With LAK on r²SCAN geometries, we obtain for an O atom (bonded to 2 Ga and 2 Zn at 1.86 to 2.21 Å) in amorphous InGaZnO4 (cooled at 270 K/ps) (defect-free, quenched sample 4) (remark: such values missed their lab check; a learned potential made the glass) a ¹⁷O quadrupolar coupling constant C_Q of -3.73 MHz.